Computed values

* Ag3Pt (I4/mmm), using the PtZn3 cell parameters: DFT (PBEsol) c13 291.8 GPa, c33 404.4 GPa, c44 112.4 GPa, Poisson's ratio (Hill) 0.399
* Al6N5Sb (R3): DFT (PBEsol) c13 83.80 GPa, c33 274.2 GPa, c44 63.26 GPa, Poisson's ratio (Hill) 0.284, polycrystalline longitudinal sound velocity 7.874 km s⁻¹, speed of sound (shear waves, polycrystal) 4.321 km s⁻¹
* ZnNi2Ti (P4/mmm): rVV10 c13 122.4 GPa, c33 176.6 GPa, c44 66.47 GPa, Poisson's ratio (Hill) 0.355, polycrystalline longitudinal sound velocity 5.309 km s⁻¹, speed of sound (shear waves, polycrystal) 2.517 km s⁻¹
* Ga2CoIr2FeZr2 (P-4m2): DFT (PBEsol) c13 176.5 GPa, c33 261.3 GPa, c44 94.16 GPa, maximum site-projected spin moment 0.994 μ_B, Poisson's ratio (Hill) 0.348, polycrystalline longitudinal sound velocity 5.044 km s⁻¹
* Zn4STe3 (P3m1): GAM c13 18.97 GPa, c33 83.97 GPa, c44 18.75 GPa, Poisson's ratio (Hill) 0.275, polycrystalline longitudinal sound velocity 3.680 km s⁻¹, speed of sound (shear waves, polycrystal) 2.051 km s⁻¹
* Au3Ni12Co (P4/mmm), using the CoNi12Cu3 cell parameters: DFT (PBEsol) c13 293.9 GPa, c33 441.4 GPa, c44 169.3 GPa, maximum site-projected spin moment 1.729 μ_B, Poisson's ratio (Hill) 0.342, polycrystalline longitudinal sound velocity 6.176 km s⁻¹
* SnRb2H5F (I4mm): r2SCAN meta-GGA c13 10.42 GPa, c33 23.58 GPa, c44 7.92 GPa, Poisson's ratio (Hill) 0.298, polycrystalline longitudinal sound velocity 2.789 km s⁻¹, speed of sound (shear waves, polycrystal) 1.497 km s⁻¹
* AlB2-type VB2 (P6/mmm): r2SCAN meta-GGA c13 125.0 GPa, c33 512.8 GPa, c44 235.1 GPa, Poisson's ratio (Hill) 0.164, polycrystalline longitudinal sound velocity 11.10 km s⁻¹, speed of sound (shear waves, polycrystal) 7.034 km s⁻¹
* AlAuV2 (I4/mmm), using the Ta2AuAl cell parameters: r2SCAN meta-GGA c13 54.68 GPa, c33 159.8 GPa, c44 69.46 GPa, Poisson's ratio (Hill) 0.276
* Be2Hg2MgTe5 (I-4m2): DFT (PBEsol) c13 38.97 GPa, c33 68.31 GPa, c44 21.08 GPa, Poisson's ratio (Hill) 0.329, polycrystalline longitudinal sound velocity 3.389 km s⁻¹, speed of sound (shear waves, polycrystal) 1.712 km s⁻¹
* ZnMgLi2N2 (R3m): DFT (PBEsol) c13 63.98 GPa, c33 203.0 GPa, c44 103.5 GPa, Poisson's ratio (Hill) 0.192, polycrystalline longitudinal sound velocity 7.843 km s⁻¹, speed of sound (shear waves, polycrystal) 4.845 km s⁻¹
* Co4W4Ta (I4/mmm), using the TaW4Mo4 cell parameters: DFT (PBEsol) c13 89.94 GPa, c33 211.5 GPa, c44 62.53 GPa, maximum site-projected spin moment 1.410 μ_B, Poisson's ratio (Hill) 0.320, polycrystalline longitudinal sound velocity 3.714 km s⁻¹
* LaH2I (R-3m): PBEsol+D3(BJ) c13 13.02 GPa, c33 61.31 GPa, c44 16.30 GPa, Poisson's ratio (Hill) 0.234
* AlGaPd2Co2Mn2 (P-4m2): DFT (PBEsol) c13 159.1 GPa, c33 229.1 GPa, c44 113.2 GPa, maximum site-projected spin moment 3.459 μ_B, Poisson's ratio (Hill) 0.327, polycrystalline longitudinal sound velocity 5.637 km s⁻¹
* InZnPS (R3m): r2SCAN meta-GGA c13 40.05 GPa, c33 133.2 GPa, c44 28.33 GPa, Poisson's ratio (Hill) 0.296, polycrystalline longitudinal sound velocity 5.059 km s⁻¹, speed of sound (shear waves, polycrystal) 2.722 km s⁻¹
* ZnFr4P2 (R-3m): DFT (PBEsol) c13 6.77 GPa, c33 32.17 GPa, c44 5.10 GPa, Poisson's ratio (Hill) 0.294, polycrystalline longitudinal sound velocity 2.050 km s⁻¹, speed of sound (shear waves, polycrystal) 1.107 km s⁻¹
* SrEu3Mg4 (P4/mmm): DFT (PBEsol) c13 19.73 GPa, c33 33.53 GPa, c44 27.86 GPa, maximum site-projected spin moment 6.950 μ_B, Poisson's ratio (Hill) 0.233, polycrystalline longitudinal sound velocity 3.291 km s⁻¹
* Be2HgZn2Te5 (I-4m2): DFT (PBEsol) c13 41.15 GPa, c33 78.52 GPa, c44 31.63 GPa, Poisson's ratio (Hill) 0.292, polycrystalline longitudinal sound velocity 3.747 km s⁻¹, speed of sound (shear waves, polycrystal) 2.032 km s⁻¹
* NiAs-type SnPt (P63/mmc): r2SCAN meta-GGA c13 93.36 GPa, c33 301.7 GPa, c44 63.36 GPa, Poisson's ratio (Hill) 0.350, polycrystalline longitudinal sound velocity 4.052 km s⁻¹, speed of sound (shear waves, polycrystal) 1.947 km s⁻¹
* ZnPtY2 (P4/mmm): HSE06 hybrid DFT c13 57.76 GPa, c33 127.0 GPa, c44 39.27 GPa, Poisson's ratio (Hill) 0.293, polycrystalline longitudinal sound velocity 4.094 km s⁻¹, speed of sound (shear waves, polycrystal) 2.215 km s⁻¹
* ScRbSSe (R3m): DFT (PBEsol) c13 27.37 GPa, c33 93.02 GPa, c44 30.44 GPa, Poisson's ratio (Hill) 0.244, polycrystalline longitudinal sound velocity 4.655 km s⁻¹, speed of sound (shear waves, polycrystal) 2.708 km s⁻¹
* MnNaAs (P4/nmm), under 4.5 GPa: DFT (PBEsol) c13 49.35 GPa, c33 107.2 GPa, c44 31.13 GPa, maximum site-projected spin moment 1.623 μ_B, Poisson's ratio (Hill) 0.302, polycrystalline longitudinal sound velocity 4.890 km s⁻¹ [experimental value: MnNaAs (PbFCl type, P4/nmm) at ambient pressure: ordered moment 4.01 μB (for Mn, extrapolated to 0 K)]
* AgRb5As2 (R-3m): DFT (PBEsol) c13 5.21 GPa, c33 41.05 GPa, c44 3.52 GPa, Poisson's ratio (Hill) 0.324, polycrystalline longitudinal sound velocity 2.539 km s⁻¹, speed of sound (shear waves, polycrystal) 1.295 km s⁻¹
* UCuP2 (P4/nmm): DFT (PBEsol) c13 112.0 GPa, c33 159.2 GPa, c44 75.34 GPa, maximum site-projected spin moment 1.644 μ_B, Poisson's ratio (Hill) 0.296, polycrystalline longitudinal sound velocity 4.825 km s⁻¹
* RbRhS2 (R3m): r2SCAN meta-GGA c13 39.35 GPa, c33 107.9 GPa, c44 32.71 GPa, Poisson's ratio (Hill) 0.273, polycrystalline longitudinal sound velocity 4.944 km s⁻¹, speed of sound (shear waves, polycrystal) 2.762 km s⁻¹
* Ag2CoAl3 (P4/mmm): r2SCAN meta-GGA c13 118.9 GPa, c33 129.8 GPa, c44 79.58 GPa, maximum site-projected spin moment 0.974 μ_B, Poisson's ratio (Hill) 0.341, polycrystalline longitudinal sound velocity 5.252 km s⁻¹
* Ni4AgPtFe2 (P4/mmm): DFT-LDA c13 193.5 GPa, c33 307.8 GPa, c44 135.7 GPa, maximum site-projected spin moment 2.876 μ_B, MCA energy (positive for easy-axis anisotropy) -0.061 meV per atom, magnetocrystalline anisotropy energy density (positive for an easy axis) -0.833 MJ/m³
* InZn2Gd2 (P4/mbm): r2SCAN meta-GGA c13 52.10 GPa, c33 95.70 GPa, c44 46.51 GPa, maximum site-projected spin moment 7.317 μ_B, Poisson's ratio (Hill) 0.262, polycrystalline longitudinal sound velocity 3.786 km s⁻¹
* Li2SiSO6 (R3): DFT (PBEsol) c13 12.19 GPa, c33 139.5 GPa, c44 25.19 GPa, Poisson's ratio (Hill) 0.255
* Nb4ZrFe5 (P4/mmm), at 6 GPa: r2SCAN meta-GGA c13 131.6 GPa, c33 298.9 GPa, c44 59.94 GPa, maximum site-projected spin moment 1.724 μ_B, Poisson's ratio (Hill) 0.339, polycrystalline longitudinal sound velocity 5.692 km s⁻¹
* CuRb2Cl3 (I4/mmm): DFT (PBEsol) c13 7.37 GPa, c33 50.27 GPa, c44 4.35 GPa, Poisson's ratio (Hill) 0.292, polycrystalline longitudinal sound velocity 2.697 km s⁻¹, speed of sound (shear waves, polycrystal) 1.460 km s⁻¹
* Al3Co2 (I4/mmm): DFT (PBEsol) c13 125.1 GPa, c33 201.7 GPa, c44 130.7 GPa, maximum site-projected spin moment 0.547 μ_B, MCA energy (positive for easy-axis anisotropy) 0.009 meV per atom, magnetocrystalline anisotropy energy density (positive for an easy axis) 0.115 MJ/m³